Simulation summary

With r2SCAN, we obtain for olivine-type Mg2SiSe4 an elastic constant (C44) of 25.7 GPa, an elastic constant (C55) of 23.5 GPa and an elastic constant (C66) of 24.0 GPa. Calculations on tetragonal Sr2MgIr4Ge3 [P-4m2, no. 115] with r2SCAN yield an elastic constant (C11) of 199 GPa, an elastic constant (C12) of 82.6 GPa, an elastic constant (C13) of 103 GPa, an elastic constant (C33) of 184 GPa, an elastic constant (C44) of 55.2 GPa and an elastic constant (C66) of 67.1 GPa.